Simulation summary

compound; system; functional; remark; EF depth below EV (undoped host in the RBA, same hole density p) [eV]; rigid-band density of states at the Fermi level of the undoped host at the same hole concentration [per eV per cm³]
B-doped Ge (Fd-3m, 8.1×10²⁰ cm⁻³, 1.85 at.% substitutional B); neutral dopants on a regular lattice, r2SCAN cell of the dopant-free crystal, SOC off, L valley used for the CBM; HSE06 on r²SCAN geometries; not checked against measurements; 0.358; 3.7e+21